DFT results

C$_{10}$H$_{16}$CaCuO$_{10}$ [P-1, no. 2] was studied in r2SCAN+rVV10, where its other spins edge below the valence band top equals 0.65 eV and its other spins edge above the conduction band bottom equals 2.12 eV.
Within r²SCAN, TiCrRuAl [F-43m] is found to have an other spins edge below the valence band top of 0.64 eV and an other spins edge above the conduction band bottom of 0.20 eV.
PaPuCl$_{5}$ [P2$_{1}$/m, no. 11] was studied in r2SCAN+rVV10, where its other spins edge below the valence band top equals 3.84 eV and its other spins edge above the conduction band bottom equals 0.20 eV.
Within r2SCAN+U, MgTi$_{8}$O$_{16}$ [P1, no. 1] is found to have an other spins edge below the valence band top of 2.78 eV and an other spins edge above the conduction band bottom of 0.07 eV.
Within r2SCAN+U, NaPu4O12 [P-1] is found to have an other spins edge below the valence band top of 0.84 eV and an other spins edge above the conduction band bottom of 0.07 eV.
Within r2SCAN+U, CuZn$_{3}$W$_{4}$O$_{16}$ [P2, no. 3] is found to have an other spins edge below the valence band top of 0.19 eV and an other spins edge above the conduction band bottom of 1.39 eV.
Within r2SCAN+U, Bi$_{2}$NpMoO$_{8}$ [C2/m, no. 12] is found to have an other spins edge below the valence band top of 0.60 eV and an other spins edge above the conduction band bottom of 0.50 eV.
Within r2SCAN+U, K$_{2}$Co(SO$_{4}$)$_{2}$·6H$_{2}$O Tutton's salt is found to have an other spins edge below the valence band top of 0.30 eV and an other spins edge above the conduction band bottom of 0.96 eV.